First-principles data

[r2SCAN meta-GGA] In-Ga-Zn oxide (amorphous, 1:4:1 metal atomic ratio), Ga atom (neighbours O at 1.77, 1.80 and 1.82 Å; nearest metal Zn at 3.12 Å; 2.39 Å from the defect) at an O vacancy (charge +2; the missing O was bonded to 1 In, 1 Ga and 1 Zn; nearest metals Ga at 2.4 Å, Zn at 2.6 Å, In at 2.6 Å, Ga at 2.8 Å and Ga at 2.9 Å) (remark: not checked against measurements; a learned potential made the glass; without the cell's charged background, about 0.2 eV higher per unit of positive charge; with the core hole its sign may differ): initial-state contribution to the Ga 1s binding energy shift from the average over Ga atoms in the defect-free film = 1.39 eV, Ga 1s binding energy shift in the initial-state approximation, relative to the same atom without the defect = 1.44 eV
[r2SCAN meta-GGA] amorphous Ga-Zn-O with Ga:Zn = 5:1, Ga atom (bonded to 5 O; to 4 O without the defect; 2.53 Å from the defect) at interstitial H (charge -1; as a hydroxyl; nearest metals Ga at 2.5 Å, Zn at 2.6 Å, Ga at 2.7 Å, Zn at 2.8 Å and Ga at 3.0 Å) (remark: not checked against measurements; a learned potential made the glass; metals trap two of the electrons; without the cell's charged background, about 0.2 eV higher per unit of positive charge; with the core hole its sign may differ): initial-state contribution to the Ga 1s binding energy shift from the average over Ga atoms in the defect-free film = -0.18 eV, Ga 1s binding energy shift in the initial-state approximation, relative to the same atom without the defect = 0.10 eV
[r2SCAN meta-GGA] amorphous Ga-Zn-O with Ga:Zn = 1:2, Ga atom (bonded to 4 O; 3.12 Å from the defect) at an O vacancy (charge +2; the missing O was bonded to 1 Ga and 3 Zn; nearest metals Zn at 2.1 Å, Zn at 2.3 Å, Zn at 2.5 Å, Ga at 3.1 Å and Zn at 3.3 Å) (remark: not checked against measurements; a learned potential made the glass; includes a lasting rearrangement of the glass; without the cell's charged background, about 0.2 eV higher per unit of positive charge; with the core hole its sign may differ): initial-state contribution to the Ga 1s binding energy shift from the average over Ga atoms in the defect-free film = 0.25 eV, Ga 1s binding energy shift in the initial-state approximation, relative to the same atom without the defect = 0.42 eV
[r2SCAN meta-GGA] amorphous In-Ga-O with In:Ga = 1:5, Ga atom (bonded to 4 O; 3.29 Å from the defect) at an O vacancy holding one H (charge -1; as H on metal; the missing O was bonded to 1 In and 2 Ga; nearest metals Ga at 1.4 Å, Ga at 1.6 Å, In at 2.4 Å, Ga at 2.8 Å and Ga at 3.4 Å) (remark: not checked against measurements; a learned potential made the glass; metals trap two of the electrons, and in HSE06 such forms are almost never as stable as charge +1; without the cell's charged background, about 0.2 eV higher per unit of positive charge; with the core hole its sign may differ): initial-state contribution to the Ga 1s binding energy shift from the average over Ga atoms in the defect-free film = -0.86 eV, Ga 1s binding energy shift in the initial-state approximation, relative to the same atom without the defect = -0.14 eV
[r2SCAN meta-GGA] amorphous In-Ga oxide (In:Ga = 1:2), Ga atom (bonded to 4 O; 2.50 Å from the defect) at interstitial H (charge -1; as a hydroxyl; nearest metals Ga at 2.5 Å, Ga at 2.6 Å, In at 2.7 Å, In at 3.2 Å and Ga at 3.2 Å) (remark: not checked against measurements; a learned potential made the glass; metals trap two of the electrons, and in HSE06 such forms are almost never as stable as charge +1; without the cell's charged background, about 0.2 eV higher per unit of positive charge; with the core hole its sign may differ): initial-state contribution to the Ga 1s binding energy shift from the average over Ga atoms in the defect-free film = -0.02 eV, Ga 1s binding energy shift in the initial-state approximation, relative to the same atom without the defect = 0.10 eV
[r2SCAN meta-GGA] amorphous In-Ga-Zn oxide (In:Ga:Zn = 2:3:1), Ga atom (with a share of the trapped electrons; neighbours O at 1.89, 1.91 and 1.96 Å; nearest metal Ga at 2.49 Å; 2.65 Å from the defect) at interstitial H (charge -1; as a hydroxyl; nearest metals In at 2.3 Å, Ga at 2.5 Å, Ga at 2.6 Å, Ga at 2.7 Å and Zn at 3.0 Å) (remark: not checked against measurements; a learned potential made the glass; metals trap two of the electrons, and in HSE06 such forms are almost never as stable as charge +1; includes a lasting rearrangement of the glass; without the cell's charged background, about 0.2 eV higher per unit of positive charge; with the core hole its sign may differ): initial-state contribution to the Ga 1s binding energy shift from the average over Ga atoms in the defect-free film = -0.02 eV, Ga 1s binding energy shift in the initial-state approximation, relative to the same atom without the defect = -0.04 eV
[r2SCAN meta-GGA] amorphous InGaZnO4 cooled from the melt at 3 K/ps, Ga atom (with a share of the trapped electrons; neighbours O at 1.88, 1.89 and 1.92 Å; nearest metal Ga at 2.60 Å; 1.68 Å from the defect) at an O vacancy with one H 3.7 Å away (charge -1; as H on metal; the missing O was bonded to 1 In, 1 Ga and 2 Zn; the metals nearest to the vacant site are Ga at 1.2 Å, Ga at 1.7 Å, Ga at 2.8 Å, Zn at 3.0 Å and In at 3.3 Å) (remark: not checked against measurements; a learned potential made the glass; it may ionize in a larger cell; metals trap two of the electrons, and in HSE06 such forms are almost never as stable as charge +1; without the cell's charged background, about 0.2 eV higher per unit of positive charge; with the core hole its sign may differ): initial-state contribution to the Ga 1s binding energy shift from the average over Ga atoms in the defect-free film = -0.37 eV, Ga 1s binding energy shift in the initial-state approximation, relative to the same atom without the defect = -0.21 eV
[r2SCAN meta-GGA] amorphous Ga-Zn-O with Ga:Zn = 2:1, Ga atom (bonded to 4 O; 3.65 Å from the defect) at interstitial H (charge -1; as H on metal; nearest metals Ga at 1.5 Å, Zn at 2.4 Å, Ga at 2.5 Å, Ga at 2.9 Å and Ga at 3.3 Å) (remark: not checked against measurements; a learned potential made the glass; usually not the lowest form at this charge; without the cell's charged background, about 0.2 eV higher per unit of positive charge; with the core hole its sign may differ): initial-state contribution to the Ga 1s binding energy shift from the average over Ga atoms in the defect-free film = -0.05 eV, Ga 1s binding energy shift in the initial-state approximation, relative to the same atom without the defect = 0.06 eV
[r2SCAN meta-GGA] Ga2O3 in the amorphous phase, Ga atom (with a share of the trapped electrons; neighbours O at 1.90, 1.90 and 1.94 Å; H at 2.13 Å; nearest metal Ga at 2.41 Å; 1.68 Å from the defect) at an O vacancy holding one H (charge -1; as H on metal; the missing O was bonded to 3 Ga; nearest metals Ga at 1.7 Å, Ga at 1.7 Å, Ga at 2.0 Å, Ga at 3.3 Å and Ga at 3.3 Å) (remark: not checked against measurements; a learned potential made the glass; metals trap two of the electrons; without the cell's charged background, about 0.2 eV higher per unit of positive charge; with the core hole its sign may differ): initial-state contribution to the Ga 1s binding energy shift from the average over Ga atoms in the defect-free film = -0.53 eV, Ga 1s binding energy shift in the initial-state approximation, relative to the same atom without the defect = -0.28 eV
[r2SCAN meta-GGA] amorphous In-Ga-Zn oxide (In:Ga:Zn = 1:3:2), Ga atom (bonded to 4 O; 2.89 Å from the defect) at an O vacancy (charge 0; the missing O was bonded to 2 In and 1 Ga; nearest metals In at 1.3 Å, In at 1.8 Å, Ga at 2.9 Å, Zn at 3.3 Å and Zn at 3.5 Å) (remark: not checked against measurements; a learned potential made the glass; with the core hole its sign may differ): initial-state contribution to the Ga 1s binding energy shift from the average over Ga atoms in the defect-free film = 0.09 eV, Ga 1s binding energy shift in the initial-state approximation, relative to the same atom without the defect = 0.45 eV
[r2SCAN meta-GGA] In-Ga-Zn oxide (amorphous, 3:2:1 metal atomic ratio), Ga atom (bonded to 4 O; 3.97 Å from the defect) at an O vacancy (charge +2; the missing O was bonded to 3 In and 1 Zn; nearest metals In at 2.3 Å, In at 2.3 Å, Zn at 2.5 Å, In at 2.5 Å and Ga at 3.4 Å) (remark: not checked against measurements; a learned potential made the glass; includes a lasting rearrangement of the glass; without the cell's charged background, about 0.2 eV higher per unit of positive charge; with the core hole its sign may differ): initial-state contribution to the Ga 1s binding energy shift from the average over Ga atoms in the defect-free film = -0.33 eV, Ga 1s binding energy shift in the initial-state approximation, relative to the same atom without the defect = -0.23 eV